Calculated properties

formula  symmetry  system  theory  remark  result
Ga-doped 3C-SiC (F-43m) with 3.12% of the Si sites substituted (1.5×10²¹ cm⁻³)  -  neutral dopants on a regular lattice, r2SCAN cell of the dopant-free crystal, SOC off  TASK on r²SCAN geometries  not checked against measurements  depth of the Fermi level below the VBM 0.142 eV; E_CBM − EF 2.110 eV
a-InGaZnO (In:Ga:Zn = 1:1:4)  -  O atom (neighbours Zn at 1.95 Å (which has 4 O), Zn at 2.09 Å (4 O), Zn at 2.12 Å (5 O), In at 2.13 Å (5 O)), pristine structure from quench run 1, 1 eV line broadening, absolute energy scale set by the measured peak of ZnO  r²SCAN with a full core hole  such values missed their lab check; a learned potential made the glass  O K-edge absorption threshold (taken at a cross-section of 0.25 Mb) 531.55 eV; O K-edge XAS centroid (528–548 eV) 538.21 eV; E_peak (O K-edge XAS, peak 1 of 2) 537.1 eV; O K-edge absorption peak energy (2nd of 2 peaks) 544.9 eV
InGaZnO4  P2/m  interstitial O, with its cations ordered, net spin 0 μB at charge +2 and 1 μB at charge +1  HISS  one vibration describes it poorly; such values missed their lab check  effective vibrational quantum ħΩ at charge +2 along the generalized coordinate Q between charge states +2 and +1 47 meV; effective vibrational quantum ħΩ at charge +1 along the generalized coordinate Q between charge states +2 and +1 30 meV
a-InGaZnO (In:Ga:Zn = 2:1:1)  -  O atom (bonded to 2 In and 1 Ga; 3.00 Å from the defect) at an O vacancy (charge 0; the missing O was bonded to 3 In and 1 Ga; nearest metals In at 1.8 Å, Ga at 1.9 Å, In at 2.6 Å, In at 3.4 Å and In at 3.6 Å)  r2SCAN meta-GGA  such values missed their lab check; a learned potential made the glass  C_Q (e²qQ/h) of ¹⁷O 4.38 MHz; EFG asymmetry parameter η 0.38
monoclinic hafnia  -  Mn_Hf center, overall spin moment 4 μB when the defect charge is -1, 5 μB when it is -2  r2SCAN meta-GGA  the host also self-traps holes; such values missed their lab check  photoluminescence linewidth at 0 K for recombination of a valence-band hole with the defect in charge state -2 0.48 eV
the gas-phase dissociation nOctSH → CH2CH2CH2CH2CH2CH2SH + C2H5  -  parent molecule: 1-octanethiol  CCSD(T)//ωB97X-D3(BJ)  not checked against measurements  bond dissociation energy at 0 K 3.75 eV
CCNH(ads) → CCN(ads) + H(ads) on NiSi(111) with mixed Ni/Si termination  -  -  rev-vdW-DF2  not checked against measurements  ΔE_rxn (species adsorbed separately) -0.13 eV
zinc-blende Si0.5Ge0.5  -  (O_i–H_i) defect complex, chemically ordered alloy, most stable configuration at every charge state  r2SCAN meta-GGA  not checked against measurements  lowest diagonal component of the elastic dipole tensor in its principal axes, for charge state +1 and a Fermi level at the valence band edge (positive if it swells the crystal) 3.9 eV; intermediate principal component of the defect elastic dipole in charge state +1, Fermi energy at the valence-band maximum, positive for a defect that expands the host 4.9 eV; maximum eigenvalue of the elastic dipole tensor Pij for q = +1 and EF = E_VBM (positive = expansive) 17.7 eV